{"compound": "SrRuIrSn2", "space_group": "P4/nmm, no. 129", "method": "DFT (r2SCAN)", "bulk modulus [GPa]": 108}